Calculated properties

Compound & Symmetry & System & Method & Result \\
\hline
PtCu & R-3m & (10-11) surface, 6.9 Å film & LDA & mean distance to the nearest neighbour 2.480 Å; distance between the film's outermost nuclei 6.009 Å; shortest distance between two atoms 2.401 Å \\
Ga₂Al₂C₃(112̄0) surface & R3̄m, #166 & 8.4-Å-thick slab & PBE & mean distance to the nearest neighbour 1.982 Å; distance between the film's outermost nuclei 6.963 Å; shortest distance between two atoms 1.952 Å \\
NiAs-type PtSn(112̄0) surface & P6₃/mmc, #194 & 4.1-Å-thick slab & PBEsol & mean distance to the nearest neighbour 2.685 Å; distance between the film's outermost nuclei 2.948 Å; shortest distance between two atoms 2.685 Å \\
YGa₃(0001) surface & P6₃/mmc, #194 & 4.5-Å-thick slab & PBEsol & mean distance to the nearest neighbour 2.702 Å; distance between the film's outermost nuclei 2.378 Å; shortest distance between two atoms 2.645 Å \\
L10 NiFe(110) surface & - & 8.9-Å-thick slab & PBE & mean distance to the nearest neighbour 2.479 Å; distance between the film's outermost nuclei 7.067 Å; shortest distance between two atoms 2.462 Å \\
Ag₃Br₂I(110) surface & I4/mmm, #139 & 8.7-Å-thick slab & PBEsol & mean distance to the nearest neighbour 2.808 Å; distance between the film's outermost nuclei 6.382 Å; shortest distance between two atoms 2.761 Å \\
ordered W₀.₅Mo₀.₅(010) surface & Cmmm, #65 & 4.4-Å-thick slab & PBEsol & mean distance to the nearest neighbour 2.570 Å; distance between the film's outermost nuclei 2.037 Å; shortest distance between two atoms 2.568 Å \\
rhombohedral silver antimony telluride(112̄0) surface & - & 4.4-Å-thick slab & PBE & mean distance to the nearest neighbour 2.737 Å; distance between the film's outermost nuclei 2.336 Å; shortest distance between two atoms 2.715 Å \\
Bi₆Te₆SeS₂ & - & nanosheet & PBEsol & mean distance to the nearest neighbour 3.008 Å; height between the outermost atoms 7.073 Å; lattice constant a 7.333 Å; mean distance from Se to its 6 nearest neighbours 3.041 Å; mean distance from S to its 6 nearest neighbours 2.998 Å \\
Tl3AsSe3 & R3m & (11-20) surface, 9.7 Å film & PBEsol & mean distance to the nearest neighbour 2.663 Å; distance between the film's outermost nuclei 8.559 Å; shortest distance between two atoms 2.378 Å \\
Sn2SeTe & R-3m & (11-20) surface, 4.3 Å film & PBEsol & mean distance to the nearest neighbour 2.794 Å; distance between the film's outermost nuclei 2.101 Å; shortest distance between two atoms 2.742 Å \\
NiAl4 & I4/m & (001) surface, 3.9 Å film & PBE & mean distance to the nearest neighbour 2.543 Å; distance between the film's outermost nuclei 2.127 Å; shortest distance between two atoms 2.543 Å \\